- a-Sc2Zr2O7–GaN interface: DFT-r2SCAN (remark: a learned potential made the glass) insulator density 4.50 g/cm³, insulator's optical permittivity 4.32
- a-Er0.5Si0.5O1.5N0.17–4H-SiC interface: DFT-r2SCAN (remark: a learned potential made the glass) insulator density 5.82 g/cm³, insulator's optical permittivity 3.16
- a-Hf0.8Zr0.2O2–4H-SiC interface: DFT-r2SCAN (remark: a learned potential made the glass) insulator density 8.29 g/cm³, insulator's optical permittivity 4.25
- a-Sr0.7Si0.3O1.3–4H-SiC interface: DFT-r2SCAN (remark: a learned potential made the glass) insulator density 3.90 g/cm³, insulator's optical permittivity 2.83